Q: What does DFT (PBE) give for In4Te3S3 in P1, #1 (remark: doubtful: it includes the strain energy of another functional's geometry)?
A: The ΔH_mix relative to In2S3 (Imm2) and In2Te3 (Imm2) is 14.29 meV atom⁻¹.